First-principles data

crystal; space group; system; theory; remark; result
Ga₄PAs₂Sb; Pmm2, no. 25; -; DFT-r2SCAN; -; "shear modulus (VRH average) 45.22 GPa; Hill Young's modulus E_H 111.3 GPa; Poisson's ratio ν_H in the Hill approximation 0.231; estimated Vickers hardness (empirical correlation) 6.829 GPa; polycrystalline longitudinal sound velocity 5.016 km/s"
BeCd₅S₄Se₂; Pmm2, no. 25; -; BEEF-vdW; -; directionally averaged hole effective mass (harmonic mean) 0.321 m0
AlAuZr; P6₃/mmc, no. 194; uniaxial strain ∥ [11-20]: -1.5%; DFT-r2SCAN; -; "N(E) within ~0.2 eV of E_F 0.576 states/eV per atom; strain-induced change in total energy 2.045 meV atom⁻¹; uniaxial stress (+ tensile, − compressive) -2.772 GPa"
ZnIr₂Y₃; P4/mmm, no. 123; at the lattice parameters of Y₃Ir₂Au; DFT-r2SCAN; doubtful; electron-phonon coupling strength λ 0.278